Ga<sub>4</sub>GeAs<sub>2</sub>Se (space group I-42m, tetragonal); AMSET without the carriers' screening of phonons (r2SCAN's bands fitted to HSE06's, with spin-orbit coupling); fraction of hole scattering due to polar phonons in the pure crystal at 600 K 87 %; p-type power factor anisotropy at 600 K (AMSET, best-axis peak over worst-axis value at the same doping) 1.0; peak thermoelectric power factor (PF) for holes along the most favorable axis calculated with AMSET at 600 K 41.3 μW/(cm K²); AMSET electrical conductivity at 600 K for a hole concentration of 10¹⁹ cm⁻³ 85 S/cm; AMSET carrier mobility at a p-type doping level of 10¹⁹ cm⁻³ and T = 600 K 53 cm2/V·s